When Nb6PdRh [Pm-3] is calculated with sX-LDA, the mean density of states in a window of roughly ±0.4 eV centred on E_F is 0.773 states/eV per atom.

When B1 VC is calculated with BEEF-vdW, the mean density of states in a window of roughly ±0.4 eV centred on E_F is 0.591 states/eV per atom and the Γ-point frequency of the computational cell's topmost phonon branch is 637.0 cm^-1.

We ran r2SCAN on CaMgTi4O8 [Amm2] and found that its mean density of states in a window of roughly ±0.4 eV centred on E_F is 0.429 states/eV per atom, its Γ-point frequency of the computational cell's topmost phonon branch is 599.7 cm^-1 and its ΔE_mix vs. Cmcm CaTi2O4 and Cmcm MgTi2O4 is 11.86 meV per atom.

We ran rev-vdW-DF2 on Ti2NbAl9 [Fmmm] and found that its mean density of states in a window of roughly ±0.4 eV centred on E_F is 0.366 states/eV per atom and its ΔE_mix vs. I4/mmm TiAl3 and I4/mmm NbAl3 is -0.877 meV per atom.

We ran PBEsol on LuRu [Pm-3m] and found that its mean density of states in a window of roughly ±0.4 eV centred on E_F is 1.001 states/eV per atom, its polycrystalline shear modulus in the Voigt-Reuss-Hill approximation is 58.20 GPa, its E_VRH is 153.5 GPa, its elastic stiffness c11 is 233.6 GPa, its elastic stiffness c12 is 94.61 GPa and its elastic stiffness c44 is 51.69 GPa.

When Y3LuO [Pm-3m] is calculated with HSEsol, the mean density of states in a window of roughly ±0.4 eV centred on E_F is 0.944 states/eV per atom and the Γ-point frequency of the computational cell's topmost phonon branch is 279.4 cm^-1.

We ran LDA on ScAgGa [Amm2] and found that its mean density of states in a window of roughly ±0.4 eV centred on E_F is 0.666 states/eV per atom.

We ran r2SCAN+rVV10 on NiAs-type CoS [P63/mmc] and found that its mean density of states in a window of roughly ±0.4 eV centred on E_F is 0.592 states/eV per atom.

When Lu3HfPd4 [Cm] is calculated with HSE06, the mean density of states in a window of roughly ±0.4 eV centred on E_F is 0.454 states/eV per atom and the ΔE_mix vs. Cmcm LuPd and Cmcm HfPd is 17.00 meV per atom.

We ran r2SCAN on cubic Ti2C and found that its mean density of states in a window of roughly ±0.4 eV centred on E_F is 0.503 states/eV per atom, its polycrystalline shear modulus in the Voigt-Reuss-Hill approximation is 80.49 GPa, its E_VRH is 204.4 GPa, its elastic stiffness c11 is 203.6 GPa, its elastic stiffness c12 is 120.4 GPa and its elastic stiffness c44 is 125.0 GPa.

When Cu2Ti4SbP5 [Fmm2] is calculated with r2SCAN+SOC, the mean density of states in a window of roughly ±0.4 eV centred on E_F is 0.524 states/eV per atom.

We ran HSE06 on Ba2Ag2SO3 [Fmmm] and found that its mean density of states in a window of roughly ±0.4 eV centred on E_F is 0.154 states/eV per atom, its polycrystalline shear modulus in the Voigt-Reuss-Hill approximation is 32.79 GPa, its E_VRH is 85.77 GPa, its Γ-point frequency of the computational cell's topmost phonon branch is 521.9 cm^-1, its VRH Poisson's ratio is 0.308 and its speed of sound (longitudinal, polycrystalline) is 4.390 km s⁻¹.

When Hf3Ti6CN2 [C2/m] is calculated with r2SCAN+D3(BJ)-ATM+SOC, the mean density of states in a window of roughly ±0.4 eV centred on E_F is 0.592 states/eV per atom.

We ran MS-PBEl on VS [Pnma] and found that its mean density of states in a window of roughly ±0.4 eV centred on E_F is 0.793 states/eV per atom.

We ran PBEsol on TaSn3S5Se3 [Pm] (on the lattice of VSn3S5Se3) and found that its mean density of states in a window of roughly ±0.4 eV centred on E_F is 0.196 states/eV per atom.

We ran r2SCAN+SOC on Ba3MgZn2Cu6 [C2/m] (remark: doubtful) and found that its mean density of states in a window of roughly ±0.4 eV centred on E_F is 0.496 states/eV per atom.

When CrSe2 [P-3m1] is calculated with BEEF-vdW, the mean density of states in a window of roughly ±0.4 eV centred on E_F is 0.604 states/eV per atom, the spin polarization around the Fermi energy is 65.45 % and the maximum atom-resolved spin moment is 2.603 μ_B.

When Pd2AlSn3 [Pn-3m] is calculated with LDA (remark: doubtful), the mean density of states in a window of roughly ±0.4 eV centred on E_F is 0.394 states/eV per atom.

When CuO [Fm-3m] is calculated with vdW-DF3-opt1, the mean density of states in a window of roughly ±0.4 eV centred on E_F is 0.716 states/eV per atom.

When Ir2SnGeSe8 [P-1] is calculated with LDA, the mean density of states in a window of roughly ±0.4 eV centred on E_F is 0.610 states/eV per atom.

We ran SOGGA on LaHf2Cd3In6 [C2/m] and found that its mean density of states in a window of roughly ±0.4 eV centred on E_F is 0.373 states/eV per atom.

When Ba2Sr2ZnAu [P-4m2] is calculated with HSE06, the mean density of states in a window of roughly ±0.4 eV centred on E_F is 1.086 states/eV per atom, the Γ-point frequency of the computational cell's topmost phonon branch is 102.2 cm^-1 and the ΔE_mix vs. P4/mmm Sr4ZnAu and P4/mmm Ba4ZnAu is 1.601 meV per atom.

When TiAlB4 [P6/mmm] (2/2 SL) is calculated with r2SCAN, the mean density of states in a window of roughly ±0.4 eV centred on E_F is 0.189 states/eV per atom.

When RbKN2F [C2/m] is calculated with LDA, the mean density of states in a window of roughly ±0.4 eV centred on E_F is 0.356 states/eV per atom and the ΔE_mix vs. C2/m K2N2F and C2/m Rb2N2F is 6.26 meV per atom.